HSE06 gives CaLa2S4 [Pnma, #62] a calculated energy gap of 2.6 eV. In the lab, CaLa2S4 (Th3P4 type, I-43d) shows a band gap of 2.7 eV (powder).
r2SCAN gives Ti2AuAl2 [P4/mbm, #127] a calculated energy gap of 0.0 eV.
r2SCAN predicts that Y6RuZn5 [Cmmm, #65] has an unscreened Drude ħω_p of 3.16 eV, a smallest eigenvalue of the unscreened plasma frequency tensor of 2.80 eV, a lowest plasmon energy of 12.75 eV, a solar-weighted absorptance of an optically thick sample of 45 %, a light transmittance τv of a 10 nm layer of 27 % and a bandwidth of hyperbolic dispersion of 0.00 eV.
r2SCAN+rVV10 gives Cs4PbO3 [P2_1, #4] an energy offset between the first and second valence bands of 0.00 eV.
r2SCAN+rVV10 shifted to the HSE06 gap predicts that PuH2Cl6 [C2/c, #15] has a long-wavelength refractive index of 1.79, an ε_inf of 3.21, a real part of the complex refractive index at 589 nm of 1.87, a long-wavelength Δn of 0.104, a Δn at 589 nm of 0.147 and an optical absorption edge at 1 μm⁻¹ (direct transitions only) of 2.48 eV.
r2SCAN gives PaMnFeP2 [I-4m2] an electric field gradient Vzz at Mn of -2.22 ×10²¹ V/m², a Mn quadrupolar asymmetry parameter ηQ of 0.00, a size of the Mn NMR quadrupolar coupling CQ of 17.8 MHz, a highest zero-field quadrupole resonance frequency of the Mn nuclei of 5.33 MHz, an electric field gradient Vzz at Fe of -2.25 ×10²¹ V/m² and a Fe quadrupolar asymmetry parameter ηQ of 0.00.
r2SCAN gives BaGaGeH [P3m1, #156] an average volume of barium atoms by Bader partitioning of 26.8 Å^3, an average volume of gallium atoms by Bader partitioning of 19.0 Å^3, an average volume of germanium atoms by Bader partitioning of 30.8 Å^3 and an average volume of hydrogen atoms by Bader partitioning of 8.5 Å^3.
r2SCAN predicts that Ir2Zn2Ga [P4/mbm, #127] has a D(EF) with spin-orbit interaction of 0.31 per eV per atom.
r2SCAN predicts that Li2SrSnO4 [I-42m, #121] has a dNN(Sn–O) of 1.97 Å, a dNN(Li–O) of 2.03 Å and a dNN(Sr–O) of 2.50 Å.
r2SCAN+rVV10 gives CuMnInTe3 [Cm, #8] an electric field gradient Vzz at Cu of 1.63 ×10²¹ V/m², a Cu quadrupolar asymmetry parameter ηQ of 0.91, a size of the Cu NMR quadrupolar coupling CQ of 8.68 MHz, a highest zero-field quadrupole resonance frequency of the Cu nuclei of 4.90 MHz, an electric field gradient Vzz at Mn of -0.88 ×10²¹ V/m² and a Mn quadrupolar asymmetry parameter ηQ of 0.96.
r2SCAN+U predicts that SrPuIrO6 [P-31c, #163] has an electron occupation of the 2p subshell per oxygen atom of 4.8 and a VBM-referenced center of mass of the occupied O 2p partial DOS of -3.42 eV.
r2SCAN predicts that Sc5Co4In [P4/mmm, #123] has a bulk modulus K of 91 GPa.
r2SCAN gives Rh3SnH [Pm-3m, #221] a calculated energy gap of 0.0 eV.
r2SCAN gives Ti8C3ON4 [R-3m, #166] a λ_dip (reflectance) of 480 nm and a reflectivity at the dip wavelength of 29 %.
r2SCAN+rVV10 gives HgBrF5 [C2/c, #15] an electron effective mass mn* (density of states) of 1.9 m0, a NC (300 K) of 6.3e+19 cm^-3, a ΔE to next CB of 1.28 eV, a valence-band hole effective mass of 2.1 m0, an effective hole mass for density of states calculations of 2.0 m0 and a 300 K effective density of valence-band states NV of 7e+19 cm^-3.
HSE06 gives YCu4Co3O12 [Im-3] a calculated energy gap of 2.0 eV.
r2SCAN predicts that Y4RuAg3 [P4/mmm, #123] has a single-crystal elastic constant C11 of 127 GPa, a single-crystal elastic constant C12 of 55.5 GPa, a single-crystal elastic constant C13 of 63.6 GPa, a single-crystal elastic constant C33 of 107 GPa, a single-crystal elastic constant C44 of 34.8 GPa and a single-crystal elastic constant C66 of 30.5 GPa.
r2SCAN gives SrPt2Ga5 [Immm, #71] a bandgap calculated with spin–orbit coupling (SOC) of 0.00 eV.
r2SCAN predicts that Y4Sc [I4/mmm, #139] has an imaginary part of the interband dielectric function at 3 eV of 9.7 and an imaginary part of the interband dielectric function at 5 eV of 3.5.
r2SCAN predicts that MgIn2Al [P4mm, #99] has an optical absorption per unit volume of a small spherical particle in water between 400 and 700 nm of 3.0 μm²/μm³ and an optical absorption per unit volume of a small spherical particle in water between 700 and 1350 nm of 0.80 μm²/μm³.
r2SCAN shifted to the HSE06 gap gives CuMgP2O7 [P2_1/c, #14] a principal index of refraction at λ = 589 nm with vibration direction 44° from c of 1.61, a refractive index for 589 nm light polarised parallel to the b-axis of 1.72 and a principal refractive index at 589 nm (21° from a) of 1.73.
r2SCAN gives Mg4PtZn2 [R-3m, #166] a real permittivity ε′ at 633 nm of -18 and an ε2 at 633 nm of 24.
r2SCAN predicts that YPd2Zn2 [P2_1/m, #11] has a reflectance at 450 nm of 41 %, a reflectance at 550 nm of 50 %, a reflectance at 633 nm of 61 % and a reflectance at 650 nm of 63 %.
r2SCAN gives V2RhIr [Amm2, #38] a reflectance at 450 nm of 62 %, a reflectance at 550 nm of 62 %, a reflectance at 633 nm of 62 % and a reflectance at 650 nm of 62 %.
r2SCAN gives CoCrN2 [I-42d, #122] a log-log slope of magnetic moment versus volume of 1.13 and an inverse volume compressibility of 193 GPa.
r2SCAN+rVV10 predicts that Pr2(C2O4)3·6H2O [P-1, #2] has a dNN(H–O) of 0.97 Å, a dNN(C–O) of 1.25 Å and a dNN(Pr–O) of 2.47 Å.
r2SCAN+rVV10 predicts that Ag2Br4Cl [C2/m] has a Drude plasma frequency of 0.48 eV, a r.m.s. Fermi speed of 1.22 ×10⁵ m/s, a product of resistivity and mean free path of 311 ×10⁻¹⁶ Ω m², a minimum plasma energy ħω_p of 0.32 eV, a largest principal value of ωp of 0.57 eV and a resistivity scaling figure of merit ρλ for the best axis of 229 ×10⁻¹⁶ Ω m².
r2SCAN+rVV10 predicts that C12H8CuN5S2 [P-1, #2] has an electron effective mass at 13° from the normal to the ac plane of 3.4 m0, an electron effective mass me* at 12° from a of 6.0 m0 and an effective mass of electrons at an angle of 14° to the normal of the ab plane of 15 m0.
r2SCAN gives BaMnS3 [Pnma, #62] a single-crystal elastic constant C11 of 82.0 GPa, a single-crystal elastic constant C12 of 19.3 GPa, a single-crystal elastic constant C13 of 30.7 GPa, a single-crystal elastic constant C22 of 83.6 GPa, a single-crystal elastic constant C23 of 29.7 GPa and a single-crystal elastic constant C33 of 80.4 GPa.
r2SCAN predicts that SrSbO2Br [Cmcm, #63] has a calculated direct band gap of 3.51 eV and a bandgap calculated with spin–orbit coupling (SOC) of 3.35 eV.
r2SCAN gives Ca5PaN5 [C2/m, #12] an electron effective mass mn* (density of states) of 0.45 m0, a NC (300 K) of 7.6e+18 cm^-3, a ΔE to next CB of 1.85 eV, a valence-band hole effective mass of 0.79 m0, an effective hole mass for density of states calculations of 5.9 m0 and a 300 K effective density of valence-band states NV of 3.6e+20 cm^-3.
r2SCAN+U gives Mn13Cr3O32 [C2/m, #12] a volume per atom of 11 Å^3/atom.